DFT results

When CS2 [P42/mnm] is calculated with r²SCAN+D3(BJ), the volume is 26.9 Å³ per atom.
We ran PET-OMat-S (machine-learned potential) on Eu2Au4AgSn3 [P-4m2] and found that its volume is 24.8 Å³ per atom.
We ran HSE on Cu₇Ag₂ [P3̄1m] (+1.5% shear strain between [0001] and [1-100]) and found that its calculated band gap is 0.00 eV.
We ran DFT-LDA on InScN₂ [P3m1] (remark: doubtful) and found that its hole mass (harmonic mean over directions) is 0.899 m_e.